Crystal & Case & Theory & Remark & Result \\
\hline
amorphous HfO2 surface bearing 6.7 OH groups per nm² & trichloro(cyclopentadienyl)hafnium adsorbed on a full inhibitor layer of acetylacetone (enol) (bound by Hacac + OH* → C5H7O2* + H2O; 3.3 per nm²), in-plane cell area 1.19 nm², pressure of the gas 10 Pa & transition-state theory on optB88-vdW//r²SCAN+rVV10 & not checked against measurements; one patch of a glass that a learned potential made; with estimated vibrations & common logarithm of the fraction of sites occupied by the intact molecule at equilibrium at 250 °C, disregarding reactions -7.3 \\
clean tungsten (110) surface & H2O adsorbed on a full inhibitor layer of butylamine (bound by BuNH2 → C4H10N* + ½ H2; 6.1 per nm²), lateral cell area: 1.48 nm² & optB88-vdW//r²SCAN+rVV10 & r2SCAN+rVV10 missed its lab check on layers' densities and losses & molecular ΔE_ads (negative for binding) -0.13 eV \\
clean TiN (100) facet & MoCl5 adsorbed on a full inhibitor layer of 1,3-diisopropylimidazol-2-ylidene (bound by IiPr → C9H15N2* + ½ H2; 1.7 per nm²), less one molecule per cell,, lateral cell area: 1.78 nm² & transition-state theory on rev-vdW-DF2//r²SCAN+rVV10 & not checked against measurements; its electronic state is in doubt; with estimated vibrations & Arrhenius activation energy of molecular desorption at 400 °C 5.72 eV; log10 k_des (k_des in s⁻¹) for desorption of the intact molecule at 250 °C -35.9; log10 k_des (k_des in s⁻¹) for desorption of the intact molecule at 400 °C -23.6; log10 k_des (k_des in s⁻¹) for desorption of the intact molecule at 550 °C -15.8 \\
clean ruthenium (0001) surface & bis(cyclopentadienyl)cobalt adsorbed on a full inhibitor layer of bis(dimethylamino)dimethylsilane (bound by SiMe2(NMe2)2 → SiC6H17N2* + ½ H2; 1.9 per nm²), lateral cell area: 1.57 nm² & optB88-vdW//r²SCAN+rVV10 & not checked against measurements & molecular ΔE_ads (negative for binding) -0.86 eV \\
amorphous SiO2 surface bearing 4.1 OH groups per nm² & reaction O-H* + Ru(tmm)(CO)3 → O-Ru(CO)3(tmm·H)* (Ru(tmm)(CO)3 = tricarbonyl(trimethylenemethane)ruthenium) at a full inhibitor layer of octylphosphonic acid (bound by OctPO3H2 + OH* → PC8H18O3* + H2O; 4.1 per nm²), less one molecule per cell,, lateral cell area: 1.45 nm² & HSE06-D3(BJ)//r²SCAN+rVV10 & not checked against measurements; one patch of a glass that a learned potential made; the reference layer relaxed to a lower form; the slab has a lower form & ΔE_rxn (separated reactants → adsorbed products) 1.13 eV \\